Simulation summary

GGA-PBEsol run on orthorhombic InRhCa (No. 62) finished: cell volume per atom = 21.3 A^3/atom